First-principles data

Crystal; System; Theory; Remark; ¹⁷O quadrupolar coupling constant C_Q [MHz]
a-InGaZnO4 (cooling rate 3 K/ps); O atom (bonded to 1 In, 2 Ga and 1 Zn at 1.89 to 2.22 Å), quenched, defect-free, sample ID 2; LAK on r2SCAN geometries; "such values missed their lab check; a learned potential made the glass"; -1.96